a-InGaZnO4 at a low density of 4.75 g/cm³, O atom (bonded to 3 In; 3.29 Å from the defect) at an O vacancy (charge 0; the missing O was bonded to 2 In, 1 Ga and 1 Zn; nearest metals Ga at 2.0 Å, Zn at 2.5 Å, In at 2.6 Å, In at 2.9 Å and Zn at 3.3 Å); HSE06 on r2SCAN geometries (remark: such values missed their lab check; a learned potential made the glass); nuclear quadrupole coupling constant C_Q of ¹⁷O: 5.88 MHz